Computed values

With SevenNet-l3i5 (machine-learned potential), we obtain for monoclinic Hf<sub>3</sub>Ge<sub>3</sub>S<sub>2</sub>Se<sub>10</sub> (space group Cm) (remark: doubtful: it includes the strain energy of another functional's geometry) a formation energy of -0.73 eV/atom.

With PET-MAD-S 1.6 (machine-learned potential), we obtain for Cd3MgSSe3 (space group P3m1) a formation energy of -0.97 eV/atom.

With r²SCAN+SOC, we obtain for tetragonal SrPt<sub>2</sub>SnGe (space group P4/nmm) a formation energy of -0.83 eV/atom.

Calculations on CsGaCl3 (space group Fm-3m) with r2SCAN yield a formation energy of -1.64 eV/atom.